DFT results

Crystal & Symmetry & Case & Theory & Remark & Result \\
\hline
Ta3HfC2As2 & P3m1, no. 156 & - & HSE06 hybrid DFT & - & mean density of states in a window of roughly ±0.4 eV centred on E_F 0.218 states/eV per atom \\
ordered Ta1.6Nb0.4C & P-1, no. 2 & neutral Ta_Nb, supercell size: 30 atoms & r2SCAN meta-GGA & - & mean density of states in a window of roughly ±0.4 eV centred on E_F 0.265 states/eV per atom \\
FeAuZn & P4/nmm & Ni substituting for Fe, 1 in 8 & HSE06 hybrid DFT & - & mean density of states in a window of roughly ±0.4 eV centred on E_F 0.317 states/eV per atom; near-E_F spin polarization -27.72 %; net spin magnetisation per cell 21.03 μB; largest on-site spin moment 3.152 μB \\
RhAgTe4 & P2/m & Sb substituting for Ag, 1 in 4 & DFT (PBEsol) & - & mean density of states in a window of roughly ±0.4 eV centred on E_F 0.435 states/eV per atom \\
BaSrCa2Pt & P2/m & - & MGGAC & - & mean density of states in a window of roughly ±0.4 eV centred on E_F 0.679 states/eV per atom \\
PdAl2 & Fm-3m & - & LAK & - & mean density of states in a window of roughly ±0.4 eV centred on E_F 0.372 states/eV per atom \\
ZnPd9Ta2 & P4/mmm, no. 123 & Ti_Ta, 1/8 substitution & DFT (PBEsol) & doubtful & mean density of states in a window of roughly ±0.4 eV centred on E_F 0.216 states/eV per atom \\
TiHfSe3Te & P21/m, no. 11 & Ta_Ti, 1/4 substitution & rVV10 & - & mean density of states in a window of roughly ±0.4 eV centred on E_F 0.465 states/eV per atom \\
FeRu2Nb & P4/mmm, no. 123 & neutral V_Nb, supercell size: 32 atoms & DFT (PBEsol) & - & mean density of states in a window of roughly ±0.4 eV centred on E_F 0.816 states/eV per atom; near-E_F spin polarization -4.73 %; net spin magnetisation per cell 33.46 μB; largest on-site spin moment 3.135 μB \\
Sn4AuSb3 & Pmn21, no. 31 & Ga_Sn (site 1 of 3), 1/16 substitution & HSE06 hybrid DFT & - & mean density of states in a window of roughly ±0.4 eV centred on E_F 0.170 states/eV per atom \\
SnMoW & I4/mmm, no. 139 & - & r2SCAN meta-GGA & - & mean density of states in a window of roughly ±0.4 eV centred on E_F 0.350 states/eV per atom \\
Ga4PdRh3Y2 & C222, no. 21 & Ti_Y, 1/6 substitution & DFT (PBEsol) & - & mean density of states in a window of roughly ±0.4 eV centred on E_F 0.575 states/eV per atom \\
Cu2Mg & P63/mmc, no. 194 & Ag_Mg, 1/12 substitution & HISS & - & mean density of states in a window of roughly ±0.4 eV centred on E_F 0.274 states/eV per atom \\
RuBr3 & P63/mcm, no. 193 & neutral Br_i, supercell size: 24 atoms & r2SCAN+rVV10 & - & mean density of states in a window of roughly ±0.4 eV centred on E_F 0.571 states/eV per atom \\
Co2FeAl & Fm-3m & Ir substituting for Co, 1 in 16 & r2SCAN+rVV10 & - & mean density of states in a window of roughly ±0.4 eV centred on E_F 0.328 states/eV per atom; near-E_F spin polarization 10.89 %; net spin magnetisation per cell 40.14 μB; largest on-site spin moment 2.981 μB \\
AlCo2Si2 & P-3m1, no. 164 & Na_Si, doped with 16.7% sodium & DFT-LDA & - & mean density of states in a window of roughly ±0.4 eV centred on E_F 0.567 states/eV per atom \\
Ta15ScNb14C15 & P31m & - & r2SCAN meta-GGA & - & mean density of states in a window of roughly ±0.4 eV centred on E_F 0.353 states/eV per atom \\
Zn3Sr4Ge & Pmm2, no. 25 & - & SOGGA11 & - & mean density of states in a window of roughly ±0.4 eV centred on E_F 0.732 states/eV per atom \\
Hf3N & P6322 & Sn substituting for Hf, 1 in 18 & optB88-vdW & - & mean density of states in a window of roughly ±0.4 eV centred on E_F 0.560 states/eV per atom \\
Pd2Ca5 & P-1, no. 2 & Zr_Ca (4-fold site), 1/20 substitution & optB88-vdW & - & mean density of states in a window of roughly ±0.4 eV centred on E_F 0.724 states/eV per atom \\
Al4AuRu3 & Pmmm, no. 47 & Pd_Ru (14-fold site), 1/12 substitution & DFT-LDA & - & mean density of states in a window of roughly ±0.4 eV centred on E_F 0.247 states/eV per atom \\
hexagonal Ti5Si3 & - & - & LAK & - & mean density of states in a window of roughly ±0.4 eV centred on E_F 0.628 states/eV per atom \\
Cu2ZnAlTe4 & I-42m & - & r2SCAN meta-GGA & - & mean density of states in a window of roughly ±0.4 eV centred on E_F 0.457 states/eV per atom \\
Sn2CuAu & P3m1, no. 156 & Sb_Sn (site 1 of 8), 1/24 substitution & DFT (PBEsol) & - & mean density of states in a window of roughly ±0.4 eV centred on E_F 0.349 states/eV per atom \\
AlB2-type ZrB2 & - & Na_Zr, doped with 12.5% sodium & SOGGA & - & mean density of states in a window of roughly ±0.4 eV centred on E_F 0.152 states/eV per atom \\
HfPo & P63/mmc, no. 194 & - & EV93 & - & mean density of states in a window of roughly ±0.4 eV centred on E_F 0.441 states/eV per atom \\
RhIrFeSc & F-43m, no. 216 & neutral V_Ir, supercell size: 32 atoms & r2SCAN meta-GGA & - & mean density of states in a window of roughly ±0.4 eV centred on E_F 0.581 states/eV per atom; near-E_F spin polarization -48.72 %; net spin magnetisation per cell 35.34 μB; largest on-site spin moment 3.480 μB \\
InSr2 & P31m, no. 157 & Ag_In (6-fold site), 1/9 substitution & vdW-DF2 & - & mean density of states in a window of roughly ±0.4 eV centred on E_F 0.941 states/eV per atom \\
In4N2PAs & R3m & O substituting for N (site 2 of 2), 1 in 8 & r2SCAN+SOC & - & mean density of states in a window of roughly ±0.4 eV centred on E_F 0.107 states/eV per atom \\
Ti2NbSn & Fm-3m & - & LDA (VWN) & - & mean density of states in a window of roughly ±0.4 eV centred on E_F 0.800 states/eV per atom \\
YScIn6 & P4/mmm & Pb substituting for In (next to 8 In and 4 Y), 1 in 24 & HSE06 hybrid DFT & - & mean density of states in a window of roughly ±0.4 eV centred on E_F 0.370 states/eV per atom \\
InAuPd2Sc4 & R-3m, no. 166 & - & DFT (PBEsol) & - & mean density of states in a window of roughly ±0.4 eV centred on E_F 0.805 states/eV per atom \\